Np2AmO6 [P-3m1] by r2SCAN meta-GGA -> heat of formation -3.51 eV/atom
Ru2Zn3 [P4132, No. 213] by r2SCAN meta-GGA -> heat of formation -0.12 eV/atom
Pd12CuGa3 [P4/mmm, No. 123] by r2SCAN meta-GGA -> heat of formation -0.35 eV/atom